With HSE06 on r²SCAN+rVV10 geometries, we obtain for a vertical stack of monolayer WSe$_{2}$ (top) and polar monolayer CuBiP$_{2}$Se$_{6}$ (bottom) (2×2 overlayer on a 1×1 polar layer strained to match it, going from the state polarized away from WSe$_{2}$ to the state polarized toward it) (remark: not checked against measurements) a change in the conduction band offset (WSe2's edge minus the polar layer's) of -0.353 eV and a change in the mean electrostatic potential at WSe2's atoms relative to the polar layer's of 0.301 V.